Simulation summary

Task: estimate the r2SCAN+rVV10 result for the (312) surface of Zr2Si in I4/mcm.
Answer: surface energy σ 2.35 J m⁻²

Q: What does r2SCAN meta-GGA give for the (21$\bar{3}$1) surface plane of Ca$_{3}$Nb$_{4}$O$_{12}$F$_{2}$ in R$\bar{3}$m, #166?
A: The surface energy σ is 1.07 J m⁻².

Q: What does r2SCAN meta-GGA give for the (111) surface plane of OsSn in P2$_{1}$3, #198 (remark: may be polar)?
A: The surface energy σ is 1.21 J m⁻².

Q: What does r2SCAN+rVV10 give for the (110) surface plane of Ag$_{3}$Bi$_{4}$O$_{12}$ in Im$\bar{3}$, #204?
A: The surface energy σ is 0.99 J m⁻².

Q: What does r2SCAN meta-GGA give for the (221) surface plane of BeSiSbP in Cc, #9 (remark: may be polar)?
A: The surface energy σ is 1.00 J m⁻².

Q: What does r2SCAN meta-GGA give for the (110) surface plane of Hf$_{2}$ZrPb in Cmcm, #63?
A: The surface energy σ is 1.33 J m⁻².

Task: estimate the r2SCAN meta-GGA result for the (110) surface of HfZrC in Imma.
Answer: surface energy σ 1.93 J m⁻²

Task: estimate the r2SCAN meta-GGA result for the (001) surface plane of Y$_{4}$Pd$_{2}$InGe$_{4}$ in C2/m, #12.
Answer: surface energy σ 1.30 J m⁻²